compound, symmetry, system, measured, theory, remark, result
GdYH2O2, P4/nmm, -, -, Boltzmann equation in r2SCAN, without scattering by spins, ratio of maximum to minimum directional lattice thermal conductivity at 300 K from the Boltzmann transport equation with the r2SCAN functional 1.21; minimum over directions of the r2SCAN lattice thermal conductivity (LTC) at 300 K 12.3 W m⁻¹ K⁻¹; Tr(κL)/3 at 300 K from DFT (r2SCAN) and the Boltzmann transport equation 13.94 W m⁻¹ K⁻¹
V2CrMnSi, R3m, -, -, DFT-r2SCAN, -, B0 133 GPa
SrV2O4, P21/c, -, -, DFT-r2SCAN, -, volume per atom 11.2 Å³ per atom
Ti5Ga2C3, R-3m, -, -, DFT-r2SCAN, -, net magnetic moment μ 0.00 Bohr magnetons per atom
CaV2O4, P21, -, -, r2SCAN+U, -, net magnetic moment μ 0.00 Bohr magnetons per atom
MgBe2Ti4N6(0001) surface, R3m, -, -, DFT-r2SCAN, -, surface energy σ 1.51 J/m^2
Zn2AlPSe2, Cmc21, -, -, DD-RSH-CAM with spin-orbit coupling, -, theoretical DD-RSH-CAM Eg(min. direct) − Eg(fundamental) 0.00 eV
AgCd3, I4/mmm, -, -, DFT-r2SCAN, -, B0 67 GPa
Sc3Zr4Tc16Zn, P3m1, spin-orbit: if heavy, -, linear response in r2SCAN, -, r2SCAN electron-phonon coupling constant λ including any spin-orbit correction 1.37
NaAgGaAlO4, P3m1, -, -, r2SCAN+rVV10, -, B0 157 GPa
CsDyCdSe3, Cmcm, start: r²SCAN, "band gap = 2.51 eV (single crystal, (001) face)", GW (G0W0 from r2SCAN), 4f levels left out, theoretical VBM–CBM gap 3.70 eV
PtSi3P4, I-42m, -, -, DFT-r2SCAN, -, B0 115 GPa